Calculated properties

ordered Ta0.75Nb0.25AsP in Cm by PBE → heat of formation -0.59 eV atom⁻¹